DFT results

## Ag2SiSTe2 (Cmc21)
r2SCAN results
harmonic mean of the directional hole effective masses: 0.682 mₑ

## InHg$_{2}$LiS$_{4}$ (I$\bar{4}$, tetragonal)
LDA results
harmonic mean of the directional hole effective masses: 0.319 mₑ

## BeMgCdSSe2 (Pmn21), 2 + 2 superlattice
r2SCAN results
harmonic mean of the directional hole effective masses: 0.469 mₑ

## YLuBi2O8 (C2), 1 + 1 superlattice
PBEsol results
harmonic mean of the directional hole effective masses: 2.627 mₑ
Hill shear modulus: 58.35 GPa
Hill-averaged Young's modulus: 153.6 GPa
frequency of the highest optical mode at Γ in the computed cell: 613.0 cm-1
isotropic Poisson ratio (VRH): 0.317
longitudinal wave speed c$_{L}$ in a polycrystal: 4.989 km s⁻¹

## AlInSe$_{3}$ (R3m, rhombohedral)
LDA results
harmonic mean of the directional hole effective masses: 0.645 mₑ

## CuBSeS (I212121), 1 + 1 superlattice
PBEsol results
harmonic mean of the directional hole effective masses: 0.615 mₑ
Hill shear modulus: 57.16 GPa
Hill-averaged Young's modulus: 146.7 GPa
frequency of the highest optical mode at Γ in the computed cell: 638.0 cm-1
median ħω of optical transitions: 4.829 eV
isotropic Poisson ratio (VRH): 0.283

## BaHOCl (P6$_{3}$mc, hexagonal)
r2SCAN results
remark: doubtful
harmonic mean of the directional hole effective masses: 3.870 mₑ

## ScNbO$_{4}$ (scandium niobate) (P2$_{1}$2$_{1}$2, orthorhombic)
mTASK results
harmonic mean of the directional hole effective masses: 1.781 mₑ

## CaNaSb (F$\bar{4}$3m, cubic)
r2SCAN+D3(BJ) results
harmonic mean of the directional hole effective masses: 1.811 mₑ

## Ag2AlGaS4 (P3m1), 1 + 1 superlattice
PBEsol results
harmonic mean of the directional hole effective masses: 0.614 mₑ
Hill shear modulus: 31.19 GPa
Hill-averaged Young's modulus: 83.55 GPa
elastic stiffness coefficient c$_{11}$: 126.6 GPa
elastic stiffness coefficient c$_{12}$: 56.17 GPa
elastic stiffness coefficient c$_{13}$: 58.50 GPa

## Zn$_{2}$CdMgSe$_{4}$ (Pmm2, orthorhombic)
OFR2 results
harmonic mean of the directional hole effective masses: 0.341 mₑ

## chalcopyrite MgSiAs2 (I-42d)
LDA results
harmonic mean of the directional hole effective masses: 0.215 mₑ

## NaAlTe2 (P-3m1)
vdW-DF2 results
harmonic mean of the directional hole effective masses: 0.423 mₑ

## Pt$_{2}$SnZrS$_{2}$Se$_{6}$ (Pm, monoclinic), 2 + 2 superlattice
r2SCAN+D3(BJ) results
harmonic mean of the directional hole effective masses: 0.566 mₑ

## AlScTe$_{3}$ (Imm2, orthorhombic), 1 + 1 superlattice
r2SCAN results
remark: doubtful
harmonic mean of the directional hole effective masses: 4.157 mₑ

## Ir$_{2}$TaYSb$_{2}$ (Pmn2$_{1}$, orthorhombic)
PBEsol results
remark: doubtful: the result may have an error that comes from the set-up or the analysis
harmonic mean of the directional hole effective masses: 0.726 mₑ

## ordered SnS$_{0.25}$Se$_{0.75}$ (Pm, monoclinic)
rev-vdW-DF2 results
harmonic mean of the directional hole effective masses: 0.325 mₑ

## AlCoBe$_{4}$ (F$\bar{4}$3m, cubic)
LMBJ results
remark: doubtful: the gap is so narrow that the bands may be inverted
harmonic mean of the directional hole effective masses: 0.318 mₑ

## matlockite-type BaFI
PBEsol results
remark: doubtful
harmonic mean of the directional hole effective masses: 0.855 mₑ

## Ta$_{2}$LiNaO$_{6}$ (R3, rhombohedral), 2 + 2 superlattice
r2SCAN results
remark: doubtful
harmonic mean of the directional hole effective masses: 2.821 mₑ

## KAgBr2 (Pmmm), 3 + 3 superlattice
LDA results
remark: doubtful
harmonic mean of the directional hole effective masses: 1.736 mₑ

## Ga$_{2}$ZnSe$_{2}$S$_{2}$ (Cmm2, orthorhombic), 1 + 1 superlattice
mBJ results
remark: doubtful
harmonic mean of the directional hole effective masses: 0.875 mₑ

## ordered Zn$_{0.5}$Cd$_{0.5}$As$_{2}$ (P222$_{1}$, orthorhombic), 2 + 2 superlattice
OFR2 results
harmonic mean of the directional hole effective masses: 0.216 mₑ

## HfO2 (Pmn21)
HSE06 results
remark: doubtful
harmonic mean of the directional hole effective masses: 2.911 mₑ

## NbGaSrBaO$_{6}$ (R$\bar{3}$m, rhombohedral), 2 + 2 superlattice
r2SCAN+rVV10 results
remark: doubtful
harmonic mean of the directional hole effective masses: 1.270 mₑ

## LuYH$_{2}$ClI$_{3}$ (P3m1, trigonal), 2 + 2 superlattice
HSE06+D3 results
harmonic mean of the directional hole effective masses: 1.304 mₑ

## VGd$_{2}$AsO$_{8}$ (Pmma, orthorhombic), 2 + 2 superlattice
optB88-vdW+U+SOC results
remark: doubtful
harmonic mean of the directional hole effective masses: 1.681 mₑ

## RbKBa2P2 (P-4m2), 1 + 1 superlattice
HSE06 results
harmonic mean of the directional hole effective masses: 1.193 mₑ

## Sc$_{2}$Te$_{3}$ (scandium(III) telluride) (I4$_{1}$md, tetragonal)
r2SCAN results
remark: doubtful
harmonic mean of the directional hole effective masses: 1.502 mₑ

## ordered Si$_{0.5}$Ge$_{0.5}$O$_{2}$ (P222$_{1}$, orthorhombic), 2 + 2 superlattice
LAK results
harmonic mean of the directional hole effective masses: 3.285 mₑ

## LaBr2I (P21/m)
r2SCAN results
harmonic mean of the directional hole effective masses: 0.979 mₑ

## CuRbC$_{2}$ (P4$_{2}$/mmc, tetragonal)
r2SCAN results
remark: doubtful
harmonic mean of the directional hole effective masses: 1.078 mₑ